Calculated properties

crystal	method	remark	reaction energy (each species adsorbed separately) [eV]
surface reaction H2O(ads) + F(ads) → HF(ads) + OH(ads) on Ru(0001)	optB88-vdW//rev-vdW-DF2	not checked against measurements	0.29
reaction MoH2(cyclo[CCHCHCHCH])(Cp)* → MoH2(Cp)* + cyclo[CCHCHCHCH]* on Mo(110)	rev-vdW-DF2	this method puts whole depositions too far uphill	0.12